monoclinic Re2SbO6 in No. 15, r2SCAN structure, axes b < c < a / r2SCAN + Boltzmann transport with a constant mean free path (remark: this method missed its lab check; so anisotropic that a polycrystal's value can lie far from the mean; numerically unsure, as it hardly conducts in one direction) / apparent carrier concentration from the magnitude of the mean Hall coefficient at 295 K: 0.887 ×10²² cm⁻³
orthorhombic Y2CuGe6 in No. 38, r2SCAN structure, axes b < a < c / r2SCAN + spin-orbit coupling + Boltzmann transport with a constant mean free path (remark: the same calculation in r2SCAN missed its lab check) / apparent carrier concentration from the magnitude of the mean Hall coefficient at 295 K: 0.753 ×10²² cm⁻³ / Hall mobility per nanometre of carrier mean free path (T = 295 K): 3.35 cm² V⁻¹ s⁻¹
orthorhombic YNiGa2 in No. 63, r2SCAN structure, axes a < c < b / PBEsol + Boltzmann transport with a constant mean free path (remark: the same calculation in r2SCAN missed its lab check; so anisotropic that a polycrystal's value can lie far from the mean) / apparent carrier concentration from the magnitude of the mean Hall coefficient at 295 K: 2.54 ×10²² cm⁻³ / Hall mobility per nanometre of carrier mean free path (T = 295 K): 1.40 cm² V⁻¹ s⁻¹
tetragonal LaPd2Sb2 in No. 129, r2SCAN structure / PBEsol + Boltzmann transport with a constant mean free path (remark: the same calculation in r2SCAN missed its lab check) / apparent carrier concentration from the magnitude of the mean Hall coefficient at 295 K: 4.56 ×10²² cm⁻³ / Hall mobility per nanometre of carrier mean free path (T = 295 K): 0.630 cm² V⁻¹ s⁻¹